Relaxed structures from a DFT study of a free-standing 1.54 nm diameter [110] nanowire of Nb (Im-3m); 48 atoms per repeat

They can include metastable forms, forms that only their symmetry keeps from distorting, and reference structures, such as a clean host or a free molecule. Many lattices were held, and may come from another functional.

A wire (48 Nb atoms), relaxed in PBEsol:
48
Lattice="4.695 0 0 0 26.1 0 0 -13.05 22.6033" pbc="T F F"
Nb 0 4.101 5.677
Nb 2.347 5.629 5.656
Nb 0 7.421 5.656
Nb 2.347 8.949 5.677
Nb 2.347 2.513 5.878
Nb 0 10.537 5.878
Nb 0 2.446 7.825
Nb 0 5.71 7.84
Nb 2.347 7.34 7.84
Nb 2.347 10.604 7.825
Nb 2.347 4.09 7.926
Nb 0 8.96 7.926
Nb 2.347 0.867 7.991
Nb 0 12.183 7.991
Nb 0 0.856 10.12
Nb 2.347 2.459 10.145
Nb 2.347 5.725 10.132
Nb 0 7.325 10.132
Nb 0 10.591 10.146
Nb 2.347 12.194 10.121
Nb 0 4.098 10.187
Nb 2.347 8.952 10.187
Nb 2.347 -0.584 10.317
Nb 0 13.634 10.317
Nb 0 -0.584 12.286
Nb 2.347 13.634 12.286
Nb 2.347 4.098 12.416
Nb 0 8.952 12.416
Nb 2.347 0.856 12.483
Nb 0 2.459 12.458
Nb 0 5.725 12.471
Nb 2.347 7.325 12.471
Nb 2.347 10.591 12.458
Nb 0 12.194 12.483
Nb 0 0.867 14.612
Nb 2.347 12.183 14.612
Nb 0 4.09 14.677
Nb 2.347 8.96 14.677
Nb 2.347 2.446 14.778
Nb 2.347 5.71 14.763
Nb 0 7.34 14.763
Nb 0 10.604 14.778
Nb 0 2.513 16.725
Nb 2.347 10.537 16.725
Nb 2.347 4.101 16.927
Nb 0 5.629 16.947
Nb 2.347 7.421 16.947
Nb 0 8.949 16.927

A wire (48 Nb atoms, net moment 0.2 μB), relaxed in r2SCAN:
48
Lattice="4.695 0 0 0 26.1 0 0 -13.05 22.6033" pbc="T F F"
Nb 0 4.075 5.589
Nb 2.348 5.61 5.566
Nb 0 7.441 5.567
Nb 2.347 8.975 5.588
Nb 2.348 2.459 5.807
Nb 0 10.59 5.807
Nb 0 2.398 7.772
Nb 0 5.7 7.786
Nb 2.348 7.351 7.785
Nb 2.348 10.651 7.772
Nb 2.347 4.056 7.876
Nb 0 8.994 7.876
Nb 2.347 0.786 7.955
Nb 0 12.264 7.955
Nb 0 0.775 10.109
Nb 2.348 2.397 10.126
Nb 2.347 5.711 10.11
Nb 0 7.34 10.111
Nb 0 10.653 10.126
Nb 2.348 12.275 10.109
Nb 0 4.065 10.18
Nb 2.347 8.986 10.18
Nb 2.348 -0.705 10.311
Nb 0 13.756 10.311
Nb 0 -0.706 12.293
Nb 2.347 13.756 12.292
Nb 2.348 4.065 12.423
Nb 0 8.986 12.423
Nb 2.347 0.774 12.494
Nb 0 2.397 12.477
Nb 0 5.711 12.494
Nb 2.347 7.339 12.493
Nb 2.348 10.653 12.477
Nb 0 12.275 12.495
Nb 0 0.785 14.648
Nb 2.347 12.264 14.647
Nb 0 4.056 14.727
Nb 2.348 8.994 14.727
Nb 2.347 2.398 14.831
Nb 2.348 5.7 14.818
Nb 0 7.351 14.818
Nb 0 10.651 14.832
Nb 0 2.46 16.796
Nb 2.348 10.59 16.797
Nb 2.347 4.075 17.015
Nb 0 5.61 17.037
Nb 2.347 7.441 17.037
Nb 0 8.975 17.015
